{"compound": "amorphous ternary oxide containing gallium and zinc in a mole ratio of 1 to 2", "system": "Zn atom (bonded to 4 O at 1.94 to 2.13 Å), defect-free, melt-quenched sample 2", "method": "LAK on r²SCAN geometries", "remark": "such values missed their lab check; a learned potential made the glass", "⁶⁷Zn C_Q [MHz]": 32.1}
{"compound": "InGaZnO4 quenched into the amorphous state at 270 K ps⁻¹", "system": "O atom (bonded to 1 In, 1 Ga and 1 Zn; 3.36 Å from the defect) at interstitial H (charge -1; as a hydroxyl; nearest metals Zn at 2.1 Å, Ga at 2.3 Å, Ga at 2.5 Å, In at 2.9 Å and In at 3.2 Å)", "method": "HSE06 on r²SCAN geometries", "remark": "such values missed their lab check; a learned potential made the glass; metals trap two of the electrons, and in HSE06 such forms are almost never as stable as charge +1; includes a lasting rearrangement of the glass", "¹⁷O quadrupolar coupling constant C_Q [MHz]": 4.06}